First-principles data

1. Ti4Nb4Ir [I4/mmm]: DFT (r2SCAN) average Bader volume of Ti 12.0 Å³, average Bader volume of Nb 19.7 Å³, average Bader volume of Ir 24.6 Å³
2. FrPdH [Cmcm]: r2SCAN+rVV10 shifted to the HSE06 gap refractive index n (λ → ∞) 2.37, ε∞ 5.61, 589 nm refractive index 2.81, birefringence Δn at long wavelengths 0.182, refractive-index anisotropy at 589 nm 0.617, energy at which direct absorption first reaches 1 per micrometre 1.98 eV
3. Y4NiPd [C2/c]: DFT (r2SCAN) width of the hyperbolic frequency range 0.00 eV, average imaginary part of the interband relative permittivity (800–2500 nm) 37
4. CaLa2PdO6 [P21/c]: r2SCAN shifted to the HSE06 gap refractive index n (λ → ∞) 2.21, ε∞ 4.88, 589 nm refractive index 2.29, birefringence Δn at long wavelengths 0.032, refractive-index anisotropy at 589 nm 0.035, Abbe value 20
5. LaSc4Pd5 [P4/mmm]: DFT (r2SCAN) principal EFG component Vzz at the La site -20.9 ×10²¹ V/m², quadrupole asymmetry parameter for lanthanum 0.00, magnitude of e²qQ/h at the La site 104 MHz, highest La NQR frequency 22.3 MHz
6. FrRbAu4P2 [I-4m2]: r2SCAN+rVV10 mean atoms-in-molecules (AIM) charge on Fr 0.81 e, mean atoms-in-molecules (AIM) charge on Rb 0.84 e, mean atoms-in-molecules (AIM) charge on Au -0.34 e, mean atoms-in-molecules (AIM) charge on P -0.16 e
7. NiAl8 [I4/mmm]: DFT (r2SCAN) bulk modulus B 106 GPa
8. MnPdSb6 [C2/m]: r2SCAN+rVV10 number of electrons in occupied 3d states per Mn atom 5.7, band center ε_3d − EF of occupied Mn states -3.20 eV, number of electrons in occupied 4d states per Pd atom 9.2, band center ε_4d − EF of occupied Pd states -4.13 eV, number of electrons in occupied 5s states per Sb atom 1.7, band center ε_5s − EF of occupied Sb states -9.59 eV
9. Sc5HfAs6 [C2/m]: DFT (r2SCAN) elastic constant C44 80.8 GPa, elastic constant C55 80.2 GPa, elastic constant C66 66.9 GPa, elastic constant C15 -18.9 GPa, elastic constant C25 19.4 GPa, elastic constant C35 0.1 GPa
10. FrLiCdS2 [I-4m2]: hybrid DFT (HSE06) computed E_gap 3.00 eV
11. Y4ScIn [P21/m]: DFT (r2SCAN) magnetization 0.097 T, spin polarisation at the Fermi level -9 %
12. K3Sr2PuO6 [C2/m]: r2SCAN+U total magnetic moment per atom 0.25 μ_B/atom